Computed values

compound & system & theory & remark & stable charge state at the a-Y$_{2}$O$_{3}$ VBM [e] & q(E$_{F}$ = E$_{CBM}$), a-Y$_{2}$O$_{3}$ [e] \\
\hline
an O vacancy near the interface of amorphous Y2O3 on amorphous SiO2 & 1.3 Å into the amorphous SiO2 from interface 1, at a site bonded to 2 Si + 1 Y & HSE06 & one site in one model; shallow levels aren't counted; includes a wider rearrangement of the stack & 2 & 0.00 \\